First-principles data

LAK on r2SCAN geometries gives an In atom (bonded to 6 O; 2.53 Å from the defect) at interstitial H (charge -1; as H on metal; nearest metals Ga at 1.6 Å, In at 2.5 Å, In at 2.5 Å, Zn at 2.6 Å and Ga at 2.6 Å) in amorphous InGaZnO4 of low density (5.53 g/cm³) (remark: such values missed their lab check, which had only other elements; a learned potential made the glass; usually not the lowest form at this charge) a C_Q(¹¹⁵In) of 139 MHz.